| crystal | symmetry | case | experiment | theory | result |
|---|---|---|---|---|---|
| Na2Li3Si2H13 | P-1 | - | - | DFT-r2SCAN | crystallographic density Dx 1.20 g/cm³; energy relative to the most stable decomposition products 60 meV per atom; cohesive energy per atom 2.47 eV/atom |
| CsAgTe2 | P4/nmm | - | - | DFT-r2SCAN | crystallographic density Dx 5.66 g/cm³; energy relative to the most stable decomposition products 32 meV per atom; cohesive energy per atom 2.63 eV/atom; total density of states (TDOS) at EF 0.44 per eV per atom |
| Ba2Pt3Si5 | Ibam | - | - | DFT-PBE | crystallographic density Dx 8.42 g/cm³; energy relative to the most stable decomposition products 23 meV per atom; cohesive energy per atom 5.04 eV/atom; total density of states (TDOS) at EF 0.33 per eV per atom |
| Li5Al3V2O10 | C2/m | - | - | r2SCAN+U | crystallographic density Dx 3.79 g/cm³; energy relative to the most stable decomposition products 22 meV per atom |
| CsBaScTe3 | Cmcm | - | - | DFT-PBE | crystallographic density Dx 3.94 g/cm³; energy relative to the most stable decomposition products 40 meV per atom; cohesive energy per atom 3.70 eV/atom |
| beta1-NiZn | - | - | - | DFT-PBE | crystallographic density Dx 8.53 g/cm³; energy relative to the most stable decomposition products -80 meV per atom; cohesive energy per atom 3.18 eV/atom; total density of states (TDOS) at EF 0.30 per eV per atom |
| SrCo3Ga2 | P6/mmm | - | - | DFT-r2SCAN | crystallographic density Dx 6.89 g/cm³; energy relative to the most stable decomposition products 236 meV per atom; cohesive energy per atom 3.67 eV/atom; total density of states (TDOS) at EF 0.61 per eV per atom |
| TaI5 | C2/m | - | TaI5 (orthorhombic): density = 5.8 g/cm³ (299 K) | r2SCAN+rVV10 | crystallographic density Dx 5.81 g/cm³; energy relative to the most stable decomposition products -88 meV per atom; cohesive energy per atom 3.13 eV/atom |
| AgAsSe | Pnma | - | - | r2SCAN+rVV10 | crystallographic density Dx 5.77 g/cm³; energy relative to the most stable decomposition products 46 meV per atom; cohesive energy per atom 3.04 eV/atom; total density of states (TDOS) at EF 0.08 per eV per atom |
| SrPtSi | P6_3/mmc | - | - | DFT-PBE | crystallographic density Dx 7.29 g/cm³; energy relative to the most stable decomposition products 112 meV per atom; cohesive energy per atom 4.78 eV/atom; total density of states (TDOS) at EF 0.77 per eV per atom |
| Cu3CdFe4O12 | Im-3 | - | - | DFT-r2SCAN | crystallographic density Dx 6.30 g/cm³; energy relative to the most stable decomposition products 18 meV per atom; cohesive energy per atom 4.49 eV/atom; total density of states (TDOS) at EF 0.14 per eV per atom |
| K2AuSb | Cmcm | - | - | DFT-r2SCAN | crystallographic density Dx 4.86 g/cm³; energy relative to the most stable decomposition products -42 meV per atom; cohesive energy per atom 2.54 eV/atom |
| YOs4B4 | P4_2/n | no spin | - | DFT-PBE | crystallographic density Dx 12.97 g/cm³; cohesive energy per atom 7.36 eV/atom; total density of states (TDOS) at EF 0.82 per eV per atom |
| KScS2 | P6_3/mmc | - | - | r2SCAN+rVV10 | crystallographic density Dx 2.71 g/cm³; cohesive energy per atom 4.88 eV/atom |
| InTaS2 | P6_3/mmc | - | - | r2SCAN+rVV10 | crystallographic density Dx 7.44 g/cm³; energy relative to the most stable decomposition products 41 meV per atom; cohesive energy per atom 5.27 eV/atom; total density of states (TDOS) at EF 0.36 per eV per atom |
| NaBiTe2 | R-3m | - | - | DFT-PBE | crystallographic density Dx 6.01 g/cm³; energy relative to the most stable decomposition products -45 meV per atom; cohesive energy per atom 2.66 eV/atom |